Calculated properties

According to r2SCAN on HSE06 geometries, Mg on Hf's site next to Nb on Hf's site in monoclinic HfO2 (space group P21/c) (charge -2, spin 1/2, about C1 symmetry, nucleus: Nb with 7 O at 1.92 to 2.31 Å, part of the defect and with the most spin) (remark: not checked against measurements) has a ⁹³Nb quadrupole coupling constant e²Qq/h of 119 MHz.

At the HSE06 on r2SCAN geometries level, a Ga atom (bonded to 4 O; 3.73 Å from the defect) at an O vacancy (charge 0; the missing O was bonded to 4 In; nearest metals In at 1.8 Å, In at 2.1 Å, In at 2.3 Å, In at 2.7 Å and Ga at 3.7 Å) in In-Ga-O in the amorphous phase (In:Ga at. ratio 2:1) (remark: such values missed their lab check; a learned potential made the glass; the sign means little, as η is near 1) shows a NQCC C_Q for Ga-71 of 10.2 MHz.

At the PBEsol ΔSCF on HSE06 geometries level, an N atom (bonded to 2 Si at 1.73 Å and 1 Ga at 1.94 Å; 2.6 Å from the defect's centre; 1.2 Å into the amorphous Si3N4 from the interface at the Ga face (0001) of GaN) at an N vacancy (charge 0; spin moment 1 μB; 3.4 Å into the amorphous Si3N4 from the interface at the Ga face (0001) of GaN) in a stack of Si3N4/GaN (polar faces) (remark: atoms' shifts narrowly missed their lab check; one small model of the interface; the mean of any spin-split line; includes this model's interface dipole) shows a N 1s core-level shift (CLS) from the mean binding energy inside the GaN in the absence of the defect of -0.38 eV.

At the DD-RSH-CAM level, a Li interstitial in gallium aluminum phosphide GaAl3P4 (space group P-43m) (atomically ordered alloy) (remark: a lower state may be missing; this method missed its lab check) shows a highest thermodynamically stable charge state of 1 e and a minimum stable charge state of 0.00 e.

According to G0W0@ωB97X-D3(BJ)//ωB97X-D3(BJ), gaseous HNEtMe (name: ethylmethylamine) (remark: not checked against measurements) has an ionisation energy of occupied level 10, counted from the highest, degenerate levels grouped of 20.2 eV, an ionisation energy of occupied level 11, counted from the highest, degenerate levels grouped of 21.7 eV, an ionisation energy of occupied level 12, counted from the highest, degenerate levels grouped of 24.1 eV and an ionisation energy of occupied level 13, counted from the highest, degenerate levels grouped of 28.2 eV.

At the RPBE-D3(0) on r2SCAN+rVV10 geometries level, one N atom on free-standing monolayer h-BN with a single B vacancy whose 3 rim atoms are replaced by O (at its deepest site) (remark: bonds of the sheet break open; a lower state that displaces an atom of the sheet isn't counted) shows a total magnetization of 1 μ_B.

According to transition-state theory on HSE06-D3(BJ)//r2SCAN+rVV10 with a ωB97M-V cluster correction, the reaction O-H* + SnMe(NMe2)3 → O-Sn(NMe2)3* + CH4 (first ligand exchange) on (101) surface of α-cristobalite SiO2 with 4.9 Q³ silanols per nm² (computational cell spanning 1.63 nm^2) (remark: r2SCAN+rVV10 missed its lab check on barriers; a barrierless path may exist) has a log10 of the rate constant (s⁻¹) for reaction from the adsorbed state at 100 °C of -7.6, a log10 of the rate constant (s⁻¹) for reaction from the adsorbed state at 200 °C of -3.3, a log10 of the rate constant (s⁻¹) for reaction from the adsorbed state at 300 °C of -0.5 and a log10 of the rate constant (s⁻¹) for reaction from the adsorbed state at 400 °C of 1.5.

According to RPBE-D3//r2SCAN+rVV10, SF4 adsorbed on the clean m-ZrO2(-111) surface (molecular adsorption, coverage 0.75 nm⁻²) (remark: not checked against measurements; at best metastable, as a reacted form is lower in r2SCAN+rVV10) has an adsorption energy E_ads (negative = exothermic) of -0.45 eV.

According to optB86b-vdW on r2SCAN geometries, a Na interstitial in tantalum carbide Ta2C (space group P-3m1) (remark: not checked against measurements) has a solution energy of Na relative to bulk Na of 8.27 eV.

According to ωB97M-V/C-PCM//B3LYP-D4, the oxidation of the Ge–Si bond in GeH(SiH3)(OH)-SiH3 (a cluster model of SiGe) by aqueous H2O2 in the presence of F⁻ (3 additional explicit water molecules, 1 M preassociated etchant, stepwise oxidation) (remark: this method missed its lab check) has a Gibbs free energy of the reactant complex relative to the separated reactants at 25 °C of 13.1 kJ mol⁻¹, an activation free energy ΔG‡ from the isolated reactants to TS1 at 25 °C (H transfer with formation of the Si-O bond) of 73.6 kJ mol⁻¹, a G(INT1) − G(separated reactants) at 25 °C with the bond intact of 51.5 kJ mol⁻¹, a free energy of the second transition state (2 hydrogen transfers) with respect to the isolated reactants at 25 °C of 77.7 kJ mol⁻¹, a ΔG_INT2 vs. infinitely separated reactants, intact bond, 25 °C of 53.2 kJ mol⁻¹ and a Gibbs energy of the third transition state relative to the separated reactants (Ge-O forms, Ge-Si breaks, O-O breaks and 2 H transfers, 25 °C) of 89.3 kJ/mol.

According to r2SCAN-D4/SMD//B3LYP-D4 with no outer waters, the aqueous equilibrium [Ni(C5H7O2)(H2O)4]⁺ + C5H7O2⁻ ⇌ [Ni(C5H7O2)2(H2O)2] + 2 H2O (ligand, in any protonation state: acetylacetonate) (remark: the same calculation in ωB97M-V/SMD missed its lab check; the method's mean absolute error on like measurements is 10.1 log units) has a log10 of the association constant at 25 °C of 12.3.

According to r2SCAN+rVV10 on rescaled r2SCAN geometries, C migration by the interstitial mechanism in VSi2 (space group P6222) (remark: not checked against measurements; reaching this path from the most stable site may cost more) has a migration energy for three-dimensional diffusion excluding zero-point energy of 1.46 eV and an energy barrier to diffusion in 3D with zero-point vibrational energy from r2SCAN of 1.44 eV.

According to LAK on r2SCAN geometries, an In atom (bonded to 6 O; 3.41 Å from the defect) at interstitial H (charge -1; as a hydroxyl; nearest metals In at 2.6 Å, In at 2.7 Å, In at 3.2 Å, In at 3.2 Å and In at 3.4 Å) in amorphous In-Zn oxide (In:Zn = 1:1) (remark: such values missed their lab check, which had only other elements; a learned potential made the glass; it may ionize in a larger cell; metals trap two of the electrons, and in HSE06 such forms are almost never as stable as charge +1) has a C_Q(¹¹⁵In) of -86 MHz.

At the r2SCAN+rVV10 on r2SCAN geometries level, an extra Ti atom in amorphous SiOₓ with x = 1.5 (charge +1, Fermi level at mid-gap, mean over cells' lowest sites) (remark: not checked against measurements; the glass is a bond-switching model; charge or spin leaves the guest in some cells; the glass settled further in some cells) shows a solution energy relative to bulk Ti of 1.58 eV and a solution energy relative to an isolated Ti atom of -3.29 eV.

According to r2SCAN meta-GGA, an O atom (bonded to 1 In, 1 Ga and 1 Zn; 3.19 Å from the defect) at an O vacancy holding one H (charge -1; as H on metal; the missing O was bonded to 1 Ga and 3 Zn; nearest metals Zn at 1.5 Å, Ga at 1.7 Å, Zn at 2.0 Å, Zn at 2.3 Å and Ga at 3.5 Å) in amorphous mixed oxide of indium, gallium and zinc in the atomic proportions 1:3:6 (remark: such values missed their lab check; a learned potential made the glass; metals trap two of the electrons, and in HSE06 such forms are almost never as stable as charge +1) has an electric quadrupole coupling constant C_Q of the O-17 nucleus of 5.61 MHz and an asymmetry parameter η of the electric field gradient tensor of 0.35.

At the r2SCAN meta-GGA level, a Ga atom (neighbours O at 1.82, 1.83, 1.88 and 1.90 Å; nearest metal Ga at 2.84 Å; 2.56 Å from the defect) at interstitial H (charge +1; as a hydroxyl; nearest metals Ga at 2.4 Å, Ga at 2.5 Å, Ga at 2.5 Å, Ga at 2.6 Å and In at 3.2 Å) in amorphous In-Ga oxide (In:Ga = 1:1) (remark: such values missed their lab check; a learned potential made the glass) shows a NQCC C_Q for Ga-71 of 18.4 MHz and an asymmetry parameter η of the electric field gradient tensor of 0.45.